DFT results

1. GeNi2SiTa2 in Pmc21: SevenNet-0 (machine-learned potential) energy of formation -0.60 eV per atom